DFT results

TiSi3C4 (P-4m2) (at 16 GPa) was studied in PET-OMat-S (machine-learned potential), where its mean atomic volume equals 10.4 A^3/atom.
CdZnSi2Sb4 (I-4) was studied in hybrid DFT (HSE06), where its mean atomic volume equals 28.9 A^3/atom.
Within DFT (r2SCAN), ordered InAs0.5Sb0.5 (#122) is found to have a mean atomic volume of 31.7 A^3/atom.
Within hybrid DFT (HSE06), ordered In0.2Ga0.6Al0.2As0.4Sb0.6 (#8) (under 4.5 GPa) is found to have a mean atomic volume of 25.7 A^3/atom.